{"formula": "CaAg2GeS4", "sg": "I222", "xc": "DFT-LDA", "formation enthalpy [eV atom⁻¹]": -0.80}